{"formula": "Y2Pd5Cu2Zn", "sg": "P4/mbm", "xc": "DFT-r2SCAN", "worst-axis resistivity scaling figure of merit ρ0 × λ [×10⁻¹⁶ Ω m²]": 29.7}
{"formula": "CoRu3Zr4", "sg": "P4/mmm", "xc": "DFT-r2SCAN", "worst-axis resistivity scaling figure of merit ρ0 × λ [×10⁻¹⁶ Ω m²]": 24.8, "current spin polarisation P [%]": 12}
{"formula": "Y4PSeS2", "sg": "P2/m", "xc": "DFT-r2SCAN", "worst-axis resistivity scaling figure of merit ρ0 × λ [×10⁻¹⁶ Ω m²]": 23.1}
{"formula": "Au2Ca5Ge2", "sg": "Cmce", "xc": "DFT-r2SCAN", "worst-axis resistivity scaling figure of merit ρ0 × λ [×10⁻¹⁶ Ω m²]": 44.6}
{"formula": "B2Fe2Lu", "sg": "I4/mmm", "xc": "DFT-r2SCAN", "worst-axis resistivity scaling figure of merit ρ0 × λ [×10⁻¹⁶ Ω m²]": 14.2, "current spin polarisation P [%]": 56}
{"formula": "Ag6Al5", "sg": "Cm", "xc": "DFT-r2SCAN", "worst-axis resistivity scaling figure of merit ρ0 × λ [×10⁻¹⁶ Ω m²]": 17.9}
{"formula": "Fe2Pd2PtRh", "sg": "Pmc21", "xc": "DFT-r2SCAN", "worst-axis resistivity scaling figure of merit ρ0 × λ [×10⁻¹⁶ Ω m²]": 20.8, "current spin polarisation P [%]": 76}
{"formula": "Ir3NiSn4Sr2", "sg": "P-4m2", "xc": "DFT-r2SCAN", "worst-axis resistivity scaling figure of merit ρ0 × λ [×10⁻¹⁶ Ω m²]": 48.6}